{"formula": "rhombohedral ordered Sn0.1Si0.9", "sg": "No. 160", "case": "Al_Sn center, 1-in-4 replacement", "xc": "DFT (PBEsol)", "remark": "doubtful: the moment doesn't fit the electron count, so bands are partly filled on this k-mesh", "cell spin magnetic moment [μ_B]": 0.555, "highest spin moment of any atom [μ_B]": 0.038}
{"formula": "orthorhombic TaNbO5", "sg": "No. 31", "case": "N_O center (next to 2 Nb and 1 Ta), 1-in-20 replacement", "xc": "PW91", "cell spin magnetic moment [μ_B]": 1, "highest spin moment of any atom [μ_B]": 0.599}
{"formula": "monoclinic ordered Mg0.5Zn0.5O", "sg": "No. 8", "case": "Fe_Zn center (site 2 of 4), x_Fe = 12.5%", "xc": "DFT (PBE)", "remark": "doubtful: the moment doesn't fit the electron count, so bands are partly filled on this k-mesh", "cell spin magnetic moment [μ_B]": 4.146, "highest spin moment of any atom [μ_B]": 3.558}
{"formula": "MgCdSn2O6", "sg": "R3", "case": "In substituting for Sn (site 2 of 2), 25% In", "xc": "DFT (PBEsol)", "remark": "doubtful", "cell spin magnetic moment [μ_B]": 1, "highest spin moment of any atom [μ_B]": 0.114}